Mo₂VSe₆ (space group #8), 2D form, 1-layer; BEEF-vdW; net moment 0.11 μB/atom
Fe₂Pd₈Au, thin film exposing the (001) face, roughly 12 angstroms thick, using the ordered phase's crystallographic axes, outermost palladium atoms replaced by nickel; HSE12s; net moment 0.95 μB/atom
Ti₂CrIr (space group #225); LAK (remark: doubtful); net moment 0.23 μB/atom
Ni3Cu (space group P4/mmm), (110) surface, 5.2 Å film; PBEsol; net moment 0.49 μB/atom
Cr2Mn3Al (space group P4/mmm), (101) surface, 10.6 Å film; PBEsol (remark: doubtful); net moment 0.25 μB/atom
Ir₈Rh, thin film exposing the (100) face, slab thickness ca. 8 Å, Miller indices {110} in the underlying cubic lattice, Co substitution at the outermost Ir positions; r2SCAN; net moment 0.87 μB/atom
FeCoNi₆ (space group #225); rVV10; net moment 1.01 μB/atom
(110)-oriented MnRuNiAl surface (space group #216), 4.1 Å thick film; PBEsol; net moment 0.85 μB/atom
MnHgSe2 (space group R-3m); HSE06; net moment 0.75 μB/atom
MnPd₂O₆ (space group #162); LDA+U; net moment 0.33 μB/atom
CoNi (space group #187); r2SCAN; net moment 1.27 μB/atom; vs measured: Co0.5Ni0.5 (alloy, fcc, Fm-3m): saturation moment per atom = 1.173 μB (298 K)
Zr4FeCo3 (space group I4/mmm); r2SCAN; net moment 0.41 μB/atom
Pt₄Ni₅ (space group #139); PBEsol; net moment 0.51 μB/atom
NpOI (space group #129), 2D form, layer count 2; r2SCAN+D3(BJ); net moment 1.33 μB/atom
CePdP (space group P63/mmc), (11-20) surface, 8.3 Å film; PBEsol; net moment 0.32 μB/atom
CoIn2, (101) film, about 8 Å thick, with Fe for the outermost Co; PBEsol; net moment 0.36 μB/atom